Compound, Space group, System, Method, Work function [eV]
Al2Pd5Y, "I4/mmm, tetragonal", "(103)-oriented surface, terminated by half a layer of Al, with Pd beneath", r²SCAN, 3.69
TiFeCoGa, F-43m, "(100) surface, ending in FeCo over TiGa", r²SCAN, 4.01
La2CoIrO6, P21/c, "(001) surface, ending in La2O2 over 2 O", r²SCAN, 2.34
Ni2GeSi, P21/m, "(100) surface, ending in half a plane of Ge over Ni", r²SCAN, 4.78
BaGdCo2O5, P4/mmm, "(100) surface, ending in BaGdO2 over Co2O3", r²SCAN, 2.27
AsCV2, "P63/mmc, hexagonal", "(0001)-oriented surface, V-terminated, with C beneath", r²SCAN, 4.54
CMg2Y4, "Cmmm, orthorhombic", "(110)-oriented surface, Y-terminated, with YC beneath", r²SCAN, 2.74
Sc5Se5Si, "C2/m, monoclinic", "(010)-oriented surface, Sc5Se5Si-terminated, with Sc5Se5Si beneath", r²SCAN, 3.88
Ag3Ge3P6Sn2, "I-43m, cubic", "(110)-oriented surface, Ag2Sn2P2-terminated, with 2 Ag beneath", r²SCAN, 4.82
V-phase AlSc2Si2, -, "(110)-oriented surface, Sc-terminated, with 2 Al beneath", r²SCAN, 3.58
PrRu2P2, I4/mmm, "(103) surface, ending in Ru over P", r²SCAN, 4.04
Al3Ho2Si2, "C2/m, monoclinic", "(010)-oriented surface, Al3Ho2Si2-terminated, with Al3Ho2Si2 beneath", r²SCAN, 3.96